LAK gives Au$_{4}$In$_{7}$Sb in No. 38 a density of states within about 0.4 eV of the Fermi level of 0.329 states/eV per atom.